Calculated properties

Formula; Space group; Method; Remark; Result
Rb2NaTlBr6; Fm-3m; r2SCAN+rVV10; -; "hole effective mass in the heaviest direction 1.84 m0; vertical energy spacing from the valence band edge to the next band below 0.00 eV; minimum CB to CB+1 separation ΔE_min around the CBM 3.70 eV; minimum splitting between the top two valence bands near the VBM 0.00 eV; energy separation between the CBM and the opposite-spin conduction band edge 0.00 eV; absolute VBM offset between spin channels 0.00 eV"
FeRuP8; C2, No. 5; r2SCAN meta-GGA; -; "hole effective mass in the heaviest direction 1.131 m0; vertical energy spacing from the valence band edge to the next band below 1.10 eV; Nv*K* (electrons) 6.2"
CaZrGeO5; P-1, No. 2; r2SCAN meta-GGA; -; "hole effective mass in the heaviest direction 17.35 m0; vertical energy spacing from the valence band edge to the next band below 0.21 eV; minimum CB to CB+1 separation ΔE_min around the CBM 0.67 eV; minimum splitting between the top two valence bands near the VBM 0.03 eV"
stannite Cu2HgGeS4; I-42m; r2SCAN meta-GGA; -; "hole effective mass in the heaviest direction 0.86 m0; vertical energy spacing from the valence band edge to the next band below 0.03 eV; minimum CB to CB+1 separation ΔE_min around the CBM 1.95 eV; minimum splitting between the top two valence bands near the VBM 0.00 eV; highest conduction- or valence-band effective mass m* in any direction 0.86 m0"
InGa3AsP3; Pmm2, No. 25; a calculation of effective masses (r2SCAN on HSE06's structure, without spin-orbit coupling); or more; hole effective mass in the heaviest direction 50 m0
BaCdS2; Pnma; r2SCAN meta-GGA; -; "hole effective mass in the heaviest direction 15.97 m0; vertical energy spacing from the valence band edge to the next band below 0.05 eV; minimum vertical separation between the two lowest conduction bands near the CBM 0.27 eV; minimum splitting between the top two valence bands near the VBM 0.00 eV"
YBiOS2; P4/nmm, No. 129; r2SCAN+rVV10; -; "hole effective mass in the heaviest direction 15.56 m0; vertical energy spacing from the valence band edge to the next band below 0.10 eV; minimum CB to CB+1 separation ΔE_min around the CBM 0.00 eV; minimum splitting between the top two valence bands near the VBM 0.00 eV; max(⟨me*⟩, ⟨mh*⟩) 0.20 m0"
ScCr2Ga; Fm-3m, No. 225; r2SCAN+rVV10; -; "hole effective mass in the heaviest direction 0.81 m0; vertical energy spacing from the valence band edge to the next band below 0.00 eV; minimum CB to CB+1 separation ΔE_min around the CBM 0.27 eV; minimum splitting between the top two valence bands near the VBM 0.00 eV"